DFT results

optB88-vdW on rev-vdW-DF2 geometries run on uncovered (0001) surface of the hexagonal phase of La2O3, ordered monolayer of the phosphonic acid C8H19O3P (R-PO(OH)2 → RPO3H* + H*, R = octyl, H* on a surface anion) (remark: this kind of calculation missed its lab check; at one density or more, protons moved, so the layer isn't quite the equation's product; at one density or more, includes a rearrangement of the surface) finished: packing density with the lowest energy per molecule (out of 2.99, 3.74 and 4.99) = 2.99 molecules/nm²